Calculated properties

- monoclinic GaB₄P₅ in Cm, No. 8: GFN1-xTB (tight binding) polycrystalline longitudinal sound velocity 8.887 km/s, transverse wave speed cT in a polycrystalline solid 5.366 km/s, ΘD (elastic) 735.5 K
- MnBr2, sheet, +1.5% biaxial strain in its plane: r2SCAN0 magnetic moment 1.67 μB/atom
- rhombohedral Nb₂W₂Mo₃ in R3m, No. 160, at 10 GPa: r2SCAN+rVV10 DOS within ~0.2 eV of EF 0.733 states/eV per atom
- monoclinic HfSi₂O₆ in C2, No. 5: SCAN directionally averaged hole effective mass (harmonic mean) 3.741 m₀
- tetragonal Hf₃NbO₈ in P4/mmm, No. 123: r²SCAN (remark: doubtful) DOS within ~0.4 eV of EF 0.304 states/eV per atom
- GeSb2Se4, sheet: PBE (remark: doubtful: the gap is so narrow that the bands may be crossed or inverted) computed band gap 0.02 eV
- trigonal GeSi₂C₂Sn in P3m1, No. 156: MACE-MPA-0 (machine-learned potential) atomic volume 16.0 A^3/atom
- AgCuS in Cmcm: PBEsol+D3 (remark: doubtful: it relaxed to a cell whose proportions differ from the given one's by over 8%) bulk modulus 67 GPa
- tetragonal InVO₄ (indium vanadate) in I4₁/a, No. 88, on the lattice of YVO4: r²SCAN computed direct band gap 2.077 eV
- trigonal MoRuN₂ in P3m1, No. 156, at 10 GPa: r²SCAN DOS within ~0.2 eV of EF 0.609 states/eV per atom
- RuB4 in Pnnm, on the lattice of FeB4: revTPSS DOS within ~0.2 eV of EF 0.222 states/eV per atom
- trigonal SiSn in P3m1, No. 156, -2% biaxial strain in the (11-20) plane: PBEsol computed band gap 0.00 eV
- orthorhombic Si₂GeO₆ in C222, No. 21, +2% biaxial strain in the (001) plane: PBE electron effective mass m* 0.54 m₀
- AgNi2Al in F-43m, at 3 GPa: LAK DOS within ~0.2 eV of EF 0.585 states/eV per atom, mean Fermi velocity ⟨vF⟩ 5.649 10⁵ m/s
- trigonal Sn₃S₂Te in P3̄m1, No. 164: PET-MAD-S 1.6 (machine-learned potential) formation enthalpy -0.35 eV atom⁻¹
- bütschliite K₂CaC₂O₆, +3% uniaxial strain along [1-100]: GLLB-SC electron effective mass m* 1.59 m₀
- trigonal InGaAlN₃ in P3m1, No. 156: PBEsol+D3 formation enthalpy -0.64 eV atom⁻¹
- YTaO4 in P-4m2: PBE (remark: doubtful) electron effective mass m* 0.68 m₀
- MgHgZnTe3 in Imm2: PET-OMAD-S (machine-learned potential) atomic volume 31.9 A^3/atom
- monoclinic Co₂Ni₃Cu₂ in Cm, No. 8, -1.6% uniaxial strain along [001]: EAM (force field) atomic volume 11.2 A^3/atom
- tetragonal PbGe₄Se₅ in I4/mmm, No. 139: PBEsol atomic volume 23.2 A^3/atom
- trigonal HfSnO₂ in P321, No. 150: LAK DOS within ~0.4 eV of EF 0.395 states/eV per atom
- hexagonal Ru₂C₃ in P6₃/mmc, No. 194: PBE atomic volume 9.3 A^3/atom
- monoclinic TaSiC₂ in Pm, No. 6, -0.75% uniaxial strain along [001]: CHGNet 0.3.0 (machine-learned potential) elastic strain energy 0.074 meV atom⁻¹, uniaxial stress (+ tensile, − compressive) -0.507 GPa
- TiCoCu2 in P4mm, +1% biaxial strain in the (001) plane: PBE (remark: doubtful) average in-plane normal stress (+ tensile, − compressive) 2.673 GPa
- orthorhombic Ba₃HfZrSnO₉ in Amm2, No. 38: PBE (remark: doubtful) directionally averaged hole effective mass (harmonic mean) 1.159 m₀
- Cu4BN2Cl in P4/mmm: HSEsol computed direct band gap 0.402 eV
- Ca2NH in P-3m1: PBEsol computed band gap 1.63 eV
- anatase-type tin dioxide: r2SCAN+D3(BJ) (remark: doubtful: it includes the strain energy of another functional's geometry) formation enthalpy -1.91 eV atom⁻¹; vs experimental value: SnO2 (tetragonal, P42/mnm): formation enthalpy -580.7 kJ/mol (298 K)
- monoclinic Ba₂LaNbO₆ in C2/m, No. 12, +1.5% uniaxial strain along [001]: HSE06@PBE computed direct band gap 5.039 eV
- cubic Co₄TiAl₃ in Im3̄m, No. 229: PW91 DOS within ~0.2 eV of EF 0.544 states/eV per atom, degree of spin polarisation around EF 42.75 %, max. atomic spin moment ms 0.238 μ_B
- tetragonal La₂Pd₂Pb in P4/mbm, No. 127: PET-MAD-S 1.6 (machine-learned potential) formation enthalpy -0.90 eV atom⁻¹